| Compound | Theory | Result |
|---|---|---|
| I4/mmm ZrAl3(001) on P-3m1 Rb2PtC2(10-10) | r2SCAN+rVV10 | shortest film–substrate distance 3.68 Å; dipole potential step across the interface 2.43 eV |
| Cmcm V2B3(010) on P63mc AlN(10-10) | r2SCAN+rVV10 | shortest film–substrate distance 2.03 Å; dipole potential step across the interface 0.11 eV |
| cubic TaC(100) on top of tetragonal MgF2(110) | r2SCAN+rVV10 | shortest film–substrate distance 2.25 Å; dipole potential step across the interface 0.07 eV |
| orthorhombic Co2Si(101) on top of rhombohedral GeSb2Te4(0001) | r2SCAN+rVV10 | shortest film–substrate distance 2.41 Å; dipole potential step across the interface 0.44 eV |
| hexagonal Os(10-10) on top of hexagonal CdSe(10-10) | r2SCAN+rVV10 | shortest film–substrate distance 2.41 Å; dipole potential step across the interface 0.59 eV |
| tetragonal TiAl3(112) on top of hexagonal BeO(10-10) | r2SCAN+rVV10 | shortest film–substrate distance 1.99 Å; dipole potential step across the interface 0.62 eV |
| cubic Sc3InN(110) on top of tetragonal Pr2O2Te(103) | r2SCAN+rVV10 | shortest film–substrate distance 1.99 Å; dipole potential step across the interface 0.19 eV |
| cubic Mo3Ge(110) on top of trigonal SiO2(01-11) | r2SCAN+rVV10 | shortest film–substrate distance 2.08 Å |
| cubic ZrN(100) on top of cubic ZnS(110) | r2SCAN+rVV10 | shortest film–substrate distance 2.73 Å; dipole potential step across the interface -1.88 eV |
| tetragonal TaNi2(110) on top of cubic AlP(110) | r2SCAN+rVV10 | shortest film–substrate distance 2.31 Å; dipole potential step across the interface 0.18 eV |
| Fm-3m Ir(110) on Ia-3 Sc2O3(110) | r2SCAN+rVV10 | shortest film–substrate distance 2.11 Å; dipole potential step across the interface 1.54 eV |
| cubic Bi2Ir2O7(111) on top of GaSe(0001) [P-6m2] | r2SCAN+rVV10 | shortest film–substrate distance 2.51 Å; dipole potential step across the interface 0.03 eV |